Simulation summary

According to DFT-r2SCAN, an added nitrogen atom in amorphous WN (mean over cells, without zero-point energy) (remark: not checked against measurements; a cell of the glass isn't fully settled; a learned potential made the glass) has a solution energy at the most stable site (per atom, from N2 gas) of -0.59 eV.
At the HSE06-D3(BJ)//r2SCAN+rVV10 level, a neutral P atom on N's site in H-covered AlN(0001)-2×2 with N adatoms (1.00 nm² cell) (remark: r2SCAN+rVV10 missed its lab check) shows a segregation energy from the sixth atomic layer to an adatom's place (negative if favourable) of -3.30 eV, a segregation energy from the sixth atomic layer to the second atomic layer (negative if favourable) of -4.03 eV and a segregation energy from the sixth atomic layer to the fourth atomic layer (negative if favourable) of -0.33 eV.
At the harmonic transition-state theory on r2SCAN+rVV10//rev-vdW-DF2 level, the bond scission of adsorbed CH₂NH₂ that gives CHNH₂* and H* on molybdenum (111) (remark: the same calculation in rev-vdW-DF2 missed its lab check on barriers) shows a log10 of the forward rate constant in s⁻¹ (200 °C) of 6.8, a log10 of the forward rate constant in s⁻¹ (300 °C) of 7.9, a log10 of the forward rate constant in s⁻¹ (400 °C) of 8.7 and a log10 of the backward rate constant in s⁻¹ (300 °C, per site at unit coverages) of 6.7.
At the rev-vdW-DF2 with HSE06 band edges level, a Ge dopant on a Se site in monoclinic As₂Se₃ in No. 14 (on the 4e site with 2 As neighbours at a mean 2.43 Å, with the pure elements as reservoirs) (remark: not checked against measurements) shows a formation energy with Fermi level in mid gap of 1.36 eV and a most stable charge with Fermi level in mid gap of 0.00 e.
At the one-shot HSE06 on r2SCAN+rVV10 orbitals and geometries level, a free-standing (-111) film of 5 cation layers cut from monoclinic (P21/c) Hf0.5Zr0.5O2 (Hf and Zr in alternate planes, with 4 × (O added as a peroxide) on each face per 44 Å² cell) (remark: not checked against measurements; the k-mesh can miss a band edge) shows an electron affinity (from the bulk band edge, face with the higher vacuum level) of 4.18 eV and an electron affinity (from the bulk band edge, face with the lower vacuum level) of 4.13 eV.
At the DFT-HSE06 level, an Y dopant on a Si site in α-quartz SiO₂ shows a distance from the Y atom to its nearest neighbour, O (charge +1) of 2.06 Å, a displacement of the Y atom from the lattice site (charge +1) of 1.57 Å, a distance from the Y atom to its nearest neighbour, O (charge -1) of 2.06 Å and a displacement of the Y atom from the lattice site (charge -1) of 0.24 Å.
According to DFT-PBEsol, ordered Al-for-Ga substitution (1 per 8 Ga sites) in GaN in No. 186 (wurtzite structure, neutral Ga7AlN8 cell of symmetry P3m1, in shear on (10-10) along [-12-10], other stresses relaxed) (remark: not checked against measurements; earlier instabilities weren't tested) has an ideal shear strength (first peak of the true stress) of 19.0 GPa, an engineering shear strain at the peak stress of 26.7 % and a change in the ideal shear strength from the pure host's of -0.8 %.
According to LAK on r2SCAN geometries, an O atom (neighbours Ga at 1.86 Å (which has 3 O), Ga at 1.89 Å (4 O), Zn at 2.02 Å (4 O); 3.23 Å from the defect) at an O vacancy holding one H (charge 0; as H on metal; the missing O was bonded to 2 Ga and 1 Zn; nearest metals Zn at 1.8 Å, Ga at 1.9 Å, Ga at 2.1 Å, Zn at 3.4 Å and Ga at 3.5 Å) in amorphous GaZnO_x (Ga/Zn = 1/1) (remark: a learned potential made the glass; this form is never the stable one in HSE06) has a net s spin on the atom (in its PAW sphere) of 0.005 electrons and a net p spin on the atom (in its PAW sphere) of 0.048 electrons.
According to rev-vdW-DF2, an ordered monolayer of the silanetriol C12H28O3Si (O-H* + R-Si(OH)3 → O-Si(OH)2R* + H2O, R = dodecyl) on 4H-SiC(0001), with one OH on each top Si atom (3.49 molecules per nm², 2 per cell) (remark: this kind of calculation missed its lab check; on the hexagonally stacked one of this polytype's two terraces; the silanes aren't cross-linked) has a monolayer thickness (from the uncoated surface's top atom to the molecules', not counting H) of 12.1 Å.
According to r2SCAN-D4//ωB97X-D3(BJ), the gas-phase dissociative electron attachment e⁻ + IrF2(OH) → IrF2 + OH⁻ (remark: not checked against measurements) has a thermochemical threshold energy at 0 K of 1.46 eV.
At the DFT-r2SCAN level, slip by 1/2[1-10] on (111) in CaF2 in Fm-3m (between atomic planes 1.57 Å apart) shows a slip vector length of 3.846 Å.
According to HSE06 ΔSCF on r2SCAN geometries, a defect pair of a vacancy on the In sublattice and a Sn dopant on an In site in monoclinic InGaZnO₄ in No. 10 (Ga and Zn ordered in rows, charge -2, on the In site with 6 O at 2.15 to 2.21 Å and the In site with 6 O at 2.17 to 2.23 Å, atom: O with 1 Zn at 1.92 Å, 1 Sn at 1.99 Å and 1 In at 2.11 Å, 2.0 Å from the defect) (remark: such values missed their lab check) has a core-level O 1s binding-energy shift (relative to the same site in the perfect crystal) of -0.94 eV and a core-level O 1s binding-energy shift (relative to the mean over O's sites in the perfect crystal) of -1.18 eV.
At the DFT-r2SCAN level, V_Ti-mediated Mo_Ti diffusion in tetragonal Ti₂CN in No. 141 (an ordered alloy) (remark: not checked against measurements; activation energies built on it missed their lab check) shows a migration barrier (along [100]) of 4.63 eV, a upper bound on the migration barrier (in all three dimensions) of 5.12 eV and a top of the highest hop in which the guest moves (above the lowest guest-vacancy pair) of 4.63 eV.
At the DFT-r2SCAN level, an O atom (of a hydroxyl; neighbours In at 2.13 Å (which has 6 O), In at 2.16 Å (5 O), Ga at 2.28 Å (6 O); H at 0.985 Å; 0.99 Å from the defect) at interstitial H (charge +1; as a hydroxyl; nearest metals In at 2.6 Å, Ga at 2.8 Å, In at 2.8 Å, Ga at 3.0 Å and Ga at 3.0 Å) in amorphous InGaO_x (In/Ga = 1/1) (remark: such values missed their lab check; a learned potential made the glass) shows a quadrupole coupling C_Q of ¹⁷O of -5.57 MHz and a field-gradient asymmetry η of 0.12.
According to DFT-r2SCAN, the C-O pair, with C interstitial and O substituting off-center for Ir, in cubic Ir in No. 225 (108-site supercell) (remark: not checked against measurements; may include binding to the vacancy beside O; the interaction reaches far, so further shells and periodic images may matter) has a binding energy (of the most stable configuration found, positive if they attract) of 1.238 eV.
According to transition-state theory on r2SCAN+rVV10, the reaction Ge-H* + BuSH → Ge-SBu* + H2 (BuSH = butanethiol) on (2×1)-reconstructed Si₀.₅Ge₀.₅(100) with each dimer atom capped by one H (1.22 nm² cell, gas at 10 Pa) (remark: this method missed its lab check on sticking probabilities; one random arrangement of the alloy; with estimated vibrations) has a log10 of the net rate per site in s⁻¹, ignoring competing reactions (150 °C) of -17.5, a log10 of the net rate per site in s⁻¹, ignoring competing reactions (250 °C) of -14.3, a log10 of the net rate per site in s⁻¹, ignoring competing reactions (350 °C) of -12.2 and a log10 of the net rate per site in s⁻¹, ignoring competing reactions (450 °C) of -10.6.
At the PBEsol ΔSCF on r2SCAN+rVV10 geometries level, a Ti atom (bonded to 4 Cl, and to O of the surface) of intact adsorbed TiCl4 on amorphous HfO₂ surface with OH at an areal density of 6.7 nm⁻² (coverage 0.84 per nm²) (remark: not checked against measurements; one small patch, and a learned potential made the glass; a bond of the surface opens; less sure for a transition metal in a compound) shows a core-level Ti 2p3/2 binding-energy shift (relative to Ti bonded to 4 Cl in gaseous TiCl4) of -2.91 eV.
According to r2SCAN+rVV10//rev-vdW-DF2, the elementary step CHC* → C2* + H* at the Hf/N-terminated (100) surface of HfN (remark: the same calculation in rev-vdW-DF2 missed its lab check; the program warned about an electronic state) has an activation barrier from the adsorbed reactant of 1.51 eV.
According to DD-r2SCAN, a defect pair of interstitial H and a N dopant on an O site in MgO (in its lowest form at each charge) (remark: not checked against measurements) has a relaxation volume (charge +1, Fermi level at the valence band top) of 6.5 Å³ and a relaxation volume (charge +1, Fermi level at the conduction band bottom) of 16.8 Å³.
At the DFT-PBEsol level, monoclinic P21/c Hf₀.₅Zr₀.₅O₂ doped with 6.25% Ti on the cation sites (clamped to the polar phase's (001) plane at +1% biaxial strain, in its own lowest orientation, one quasi-random Hf15Zr15Ti2O64 cell) (remark: not checked against measurements) shows an energy relative to the polar Pca21 film of -55.3 meV per formula unit.
At the B2GP-PLYP-D3(BJ)//ωB97X-D3(BJ) level, the gas-phase dissociative electron attachment e⁻ + SiF2(OiPr) → SiF(OiPr)⁻ + F (remark: not checked against measurements) shows a thermochemical threshold energy at 0 K of 4.55 eV.
According to HSE06 on r2SCAN geometries, an In atom (bonded to 5 O at 2.02 to 2.27 Å) in amorphous In2O3 (defect-free, quenched sample 2) (remark: such values missed their lab check, which had only other elements; a learned potential made the glass) has a quadrupole coupling C_Q of ¹¹⁵In of 168 MHz.
At the rev-vdW-DF2 level, the band of the Hf-N stretch of NH2 bonded to Hf (mixed with the rock of NH2 bonded to Hf and Si; motion of the slab's own bonds; one mode per cell) at the reacting site after the step N-HfCl3* + NH3 → N-HfCl2(NH2)* + HCl (earlier: HfCl4 binds at N-H and loses Cl as HCl) on NH₂/NH-terminated β-Si₃N₄(0001) (6.0 NH₂ nm⁻², 6.0 NH nm⁻²) (1.5 nm² cell) (remark: such values missed their lab check in r2SCAN+rVV10; the product may have lower forms; less sure, as it couples to atoms that were held) shows a harmonic wavenumber of 490 cm-1.
According to DFT-PBEsol, α-PbO₂-type TiO₂ co-doped with 2 Y on Ti sites and 2 F on O sites in 8 formula units (lowest arrangement found, stress-free) (remark: the same calculation in r2SCAN+rVV10 missed its lab check; the rutile cell is partly reconstructed; the α-PbO2-type cell is partly reconstructed; these methods wrongly put other TiO2 phases below rutile; the α-PbO2-type cell's phonons weren't tested) has an energy relative to the rutile phase of -167.4 meV per formula unit.
At the harmonic transition-state theory on RPBE//rev-vdW-DF2 level, the transfer of one hydrogen atom from SiH₄* to the surface, leaving SiH₃*, on Co/Si-terminated CoSi(100) at an initial coverage of 20.5 Co* per nm² (1.17 nm² cell) (remark: it may split as it lands; the barrier may be too low, as DFT didn't follow the whole path) shows a log10 of the forward rate constant in s⁻¹ (200 °C) of 12.8, a log10 of the forward rate constant in s⁻¹ (300 °C) of 12.8 and a log10 of the forward rate constant in s⁻¹ (400 °C) of 12.7.
According to r2SCAN-D4//ωB97X-D3(BJ), cleavage of the Ir(PF₃)₂–Cl bond in gas-phase IrCl(PF₃)₂ (remark: not checked against measurements) has a bond dissociation energy at 0 K of 4.59 eV.
According to DD-PBE0, Cl on O's site in amorphous In-Zn oxide (In:Zn = 1:2) (at an O site originally bonded to Zn at 1.87 Å, Zn at 1.89 Å, In at 2.13 Å) (remark: a learned potential made the glass; not checked against measurements; one site in one model; includes a lasting rearrangement of the glass) has a transition level below conduction band (+1/-1) of -0.71 eV.
According to harmonic transition-state theory on RPBE//rev-vdW-DF2, the reaction Zn(C2H5)(acac)* → Zn(C2H5)* + acac* on Rh(111) (acac: acetylacetonate) has a log10 of the backward rate constant in s⁻¹ (300 °C, per site at unit coverages) of 9.6 and a log10 of the reaction probability per collision from the gas (300 °C) of -8.6.
At the LC-ωPBE-D3(BJ)/SMD//B3LYP-D4 with no outer waters level, [WO₂(OH)₂(H₂O)₂](aq) + C₄H₆O₅ ⇌ [WO(C₄H₄O₅)(OH)₂](aq) + 3 H₂O (ligand, in any protonation state: L-malate) (remark: not checked against measurements, and ωB97M-V/SMD's mean absolute error on binding constants is 8.1 log units) shows a log10 of the equilibrium constant at 25 °C of 7.6.
According to ωB97M-V/SMD//B3LYP-D4 with 12 explicit outer waters and a learned potential's vibrations, the aqueous conversion of [La(SO4)(H2O)7]⁺ (capped square antiprismatic, singlet, ligand bound by 2 sulfuryl O) to [La(SO4)(H2O)8]⁺ (capped square antiprismatic, singlet, ligand bound by 1 sulfuryl O) (balanced by liquid water; ligand, in any protonation state: sulfate) (remark: not checked against measurements; unsure by about 10 kJ/mol) has a standard Gibbs energy change at 25 °C of 10.0 kJ/mol.
At the PBEsol (partly with r2SCAN force constants) + T-matrix and Boltzmann transport level, N on P's site in zinc-blende GaP in F-43m (neutral, 1e20 defects/cm³) (remark: the same calculation in r2SCAN missed its lab check) shows a lattice thermal conductivity at 300 K (free paths limited by boundaries to 20 nm) of 6.92 W/(m K), a lattice thermal conductivity at 300 K (free paths limited by boundaries to 100 nm) of 16.7 W/(m K) and a lattice thermal conductivity at 300 K (free paths limited by boundaries to 1000 nm) of 40.1 W/(m K).
At the HSE06 at r2SCAN's lattice level, interstitial N in monoclinic ZrO2 in P21/c (charge +1, C1 symmetry, local vibrational mode: the only one) (remark: its lab check passed, but had no case like this) shows a harmonic wavenumber of 950 cm-1.